Compound	Space group	System	Method	Remark	Result	expt.
TaPt2Pd	Pmmn	(001) surface, 14.5 Å film	HSE06	-	work function 5.1 eV	-
WMoGe2Si2	Amm2	-	PET-MAD-S 1.6 (machine-learned potential)	-	shear modulus (Hill average) 153.3 GPa; Young's modulus (Hill average) 359.8 GPa; Poisson's ratio (Hill average) 0.174; longitudinal speed of sound in a polycrystal 6.421 km/s; transverse speed of sound in a polycrystal 4.035 km/s; elastic Debye temperature 546.8 K	-
Ca2IrPt3Al4	C222	gallium atom occupying an aluminum lattice site (site 1 of 3), 1-in-12 replacement	r2SCAN	-	substitution energy 0.4 eV	-
BaPb3SeS3	I4/mmm	-	PBEsol	-	energy of formation -0.9 eV per atom	-
Sr3MgO	Pm-3m	neutral oxygen-site vacancy, 40-atom cell, chemical potentials of the pure elements	PBEsol	doubtful	defect formation energy 5.9 eV	-
BaSn5Te6	C2/m	-	SevenNet-0 (machine-learned potential)	-	lowest optical phonon at the zone centre (negative if imaginary) -30.65 cm⁻¹	-
HfCoSi	I4/mmm	(100) slab, 7.4 Å thick film	r2SCAN+rVV10	-	work function 4.3 eV	-
Cs3K2AgSb2	C2/m	-	r2SCAN	-	volume 42 Å³ per atom	-
potassium metatantalate (KTaO3)	Pm-3m	tungsten atom occupying a potassium lattice site, 1-in-8 replacement	HSE06	doubtful: the moment doesn't fit the electron count, so bands are partly filled on this k-mesh	calculated widest gap near the Fermi level 2.361 eV; calculated gap between filled and empty levels 0.000 eV; net spin moment of the cell 3.75 μB; largest spin moment on one atom 3.010 μB	undoped KTaO3 (perovskite, Pm-3m): band gap = 3.6 eV
Cu3Sn	P6_3/mmc	nickel atom occupying a tin lattice site, 1-in-6 replacement	r2SCAN+rVV10	-	density of states within about 0.4 eV of the Fermi level 0.326 states/eV per atom	-
InAl3P2As2	P3m1	neutral arsenic-site vacancy (next to 3 Al and 1 In), 72-atom cell, chemical potentials of the pure elements	LDA	doubtful: it includes the strain energy of another functional's geometry	defect formation energy 3.9 eV	-
Cd3SSeTe	P63mc	-	Stillinger-Weber (force field)	-	shear modulus (Hill average) 27.53 GPa; Young's modulus (Hill average) 69.79 GPa; elastic constant C11 85.17 GPa; elastic constant C12 31.83 GPa; elastic constant C13 30.03 GPa; elastic constant C33 96.82 GPa	-
2H-copper aluminum dioxide	P6_3/mmc	palladium atom occupying an aluminum lattice site, 1-in-8 replacement	r2SCAN	-	lattice constant a 2.884 Å; lattice constant c 11.34 Å; mean distance from the doped site to its 6 nearest neighbours 2.063 Å; change in volume per atom 3.144 %	-
BaFe2H6	-	(10-11) slab, ~9 Å thick, indexed on the ordered crystal's axes	optPBE-vdW	-	work function 3.7 eV	-
V5Pd7	C2/m	-	optB88-vdW	-	density of states within about 0.4 eV of the Fermi level 1.013 states/eV per atom	-
Ti8V4Pd3Au	Cm	-	PBEsol	-	calculated band gap 0.0 eV	-
SrRuGa	P4/nmm	(101) slab, 3.8 Å thick film	PBEsol+DMFT	-	largest lasting moment of a d shell in the paramagnet 0.129 μB; largest instantaneous moment of a d shell 1.481 μB; mass enhancement of the quasiparticles 1.122	-
BaGa3Si	I4mm	neutral native barium interstitial, 45-atom cell, chemical potentials of the pure elements	LDA	doubtful: it includes the strain energy of another functional's geometry	defect formation energy 2.6 eV	-
rh-diindium trioxide	-	-	HSE06	-	energy of formation -1.6 eV per atom	formation enthalpy = -925.92 kJ/mol (α, 298 K)
barium aluminum sulfide (BaAl2S4)	-	(100) slab, about 8 Å thick, orientation given in the ordered crystal's axes, with oxygen in place of the outermost sulfur	HSE06	-	electron affinity 2.1 eV	-
Sc6AsS5	C2/m	(010) slab, 11.0 Å thick film	HSE06	doubtful: it includes the strain energy of another functional's geometry	surface energy 1.0 J/m²	-
Fe2Pd9Ni	P4/mmm	-	r2SCAN+rVV10	-	density of states within about 0.4 eV of the Fermi level 0.814 states/eV per atom; spin polarisation near the Fermi level -46.37 %; largest spin moment on one atom 3.558 μB	-
Na3VBr6	C2	-	PET-OMat-S (machine-learned potential)	without LO-TO splitting	top optical phonon 241 cm⁻¹	-
Ta3MoZn8	P3m1	gallium atom occupying a zinc lattice site (site 1 of 4), 1-in-24 replacement	r2SCAN	-	lattice constant a 4.972 Å; lattice constant c 8.031 Å; mean distance from the doped site to its 6 nearest neighbours 2.528 Å; change in volume per atom 0.139 %	-
NaTl2CrCl6	P-3m1	(10-10) slab, 6.0 Å thick film	r2SCAN+SOC	-	electron affinity 4.1 eV	-
Mg2GeSiN4	Pmn2_1	(110) slab, 8.4 Å thick film	PBEsol	-	ionization potential 4.6 eV	-
ordered In0.5Ga0.5N	Pc	neutral gallium-site vacancy (site 1 of 2), supercell size: 32 atoms	LDA	-	net spin moment of the cell 2.984 μB; largest spin moment on one atom 0.249 μB	-
Nb2CN	P-6m2	(11-20) slab, 7.5 Å thick film	PBEsol	-	calculated band gap 0.0 eV	-
CrAs2	C2/m	(100) surface, 11.5 Å film	PBEsol	doubtful	surface energy 1.1 J/m²	-
Li6Zn5Sn	Immm	-	PBEsol	-	elastic Debye temperature 331.7 K	-
Mg8In3	C2/m	-	r2SCAN	-	density of states within about 0.4 eV of the Fermi level 0.379 states/eV per atom	-
Sr3PtAl3Sn2	P-62m	-	HSE06	-	calculated band gap 0.0 eV	-